DFT results

crystal; space group; theory; volume [Å³/atom]
Hf3Ba4Se10; I4/mmm, No. 139; DFT (PBEsol); 29
AlIn2As3; Imm2, No. 44; DFT-LDA; 25